First-principles data

[WC] BiSbS2O2 (Cmcm) (remark: doubtful: it includes the strain energy of another functional's geometry): ΔH_mix relative to BiSO (I4/mmm) and SbSO (I4/mmm) = -8.203 meV atom⁻¹
[HSE06] orthorhombic Bi3SbS4O4 (Amm2) (remark: doubtful: the cell and its end members may not have kept one structure): ΔH_mix relative to BiSO (I4/mmm) and SbSO (I4/mmm) = -8.107 meV atom⁻¹
[HSE06] orthorhombic BiSb3S4O4 (Amm2) (remark: doubtful: the cell and its end members may not have kept one structure): ΔH_mix relative to BiSO (I4/mmm) and SbSO (I4/mmm) = -7.796 meV atom⁻¹